Calculated properties

Task: estimate the hybrid DFT (HSE06) result for a nanosheet of gallium monotelluride (GaTe) (in-plane uniaxial ε = +3%, ⊥ shortest lattice translation, other dimensions kept constant).
Answer: E_vac − E_CBM 3.60 eV

Task: estimate the DFT-PBEsol result for a nanosheet of Bi1 Sb1 Sn1 Te4 (in-plane ε_xx = ε_yy = +3%).
Answer: E_vac − E_CBM 4.80 eV

Task: estimate the revTPSS result for a nanosheet of Cd1 Mo1 O6 Se1 (in-plane ε_xx = ε_yy = +1.5%).
Answer: E_vac − E_CBM 5.01 eV

Task: estimate the DFT-PBEsol result for a nanosheet of ordered PtSe0.25S1.75 (remark: doubtful).
Answer: E_vac − E_CBM 4.67 eV

Q: What does DFT (r2SCAN) give for a nanosheet of gallium monoselenide (GaSe)?
A: The E_vac − E_CBM is 3.84 eV.

Task: estimate the DFT-PBEsol result for a nanosheet of ordered GaTe0.25Se0.25S0.5 (remark: doubtful).
Answer: E_vac − E_CBM 3.79 eV

Q: What does HSE06@PBE give for a nanosheet of Bi1 S3 Sb1 (remark: doubtful)?
A: The E_vac − E_CBM is 4.96 eV.

Q: What does HSE06@PBE give for a nanosheet of Bi1 Sb1 Se3 (remark: doubtful)?
A: The E_vac − E_CBM is 4.71 eV.

Q: What does HSE06@PBE give for a nanosheet of gallium monosulfide (GaS) (+1.6% in-plane uniaxial strain perpendicular to the shortest lattice vector)?
A: The E_vac − E_CBM is 3.59 eV.

Task: estimate the DFT (r2SCAN) result for a nanosheet of Pt1 S4 Se4 Sn2 Zr1 (+1.5% in-plane uniaxial strain perpendicular to the shortest lattice vector).
Answer: E_vac − E_CBM 5.41 eV

Task: estimate the DFT (LDA) result for a nanosheet of ordered HfTe0.5Se0.5S (in-plane ε_xx = ε_yy = +1%) (remark: doubtful).
Answer: E_vac − E_CBM 5.19 eV

Task: estimate the DFT-PBEsol result for a nanosheet of ordered MoSe1.5Te0.5 (remark: doubtful).
Answer: E_vac − E_CBM 4.06 eV

Task: estimate the PBE+D3 result for a nanosheet of Br1 P1 Pb1 Sr1 (with the lattice vectors of SrPbPI) (remark: doubtful).
Answer: E_vac − E_CBM 4.84 eV

Q: What does HSEsol give for a nanosheet of cadmium(II) selenide (CdSe) (remark: doubtful)?
A: The E_vac − E_CBM is 3.88 eV.

Q: What does DFT (LDA) give for a nanosheet of Ge1 S4 Sb2 (-2.4% in-plane uniaxial strain perpendicular to the shortest lattice vector) (remark: doubtful)?
A: The E_vac − E_CBM is 5.17 eV.

Q: What does hybrid DFT (HSE06) give for a nanosheet of S1 Se1 Zr1 (remark: doubtful)?
A: The E_vac − E_CBM is 4.89 eV.